DFT results

NbWS3Se (P3m1), -2.4% biaxial strain in the (0001) plane; GFN1-xTB (tight binding); volume per atom: 16.3 Å^3/atom
CrF6Rb3 (I4/mmm); LDA+U; volume per atom: 17.6 Å^3/atom
MnO6Zn5 (P3m1); PET-OMat-S (machine-learned potential); minimum optical phonon frequency ω_min at the Γ point (imaginary modes negative): 47.29 cm⁻¹
N3VW2 (R32), R32 configuration, 58% heteroatomic pairs; PET-OMAD-S (machine-learned potential); formation enthalpy: -0.74 eV/atom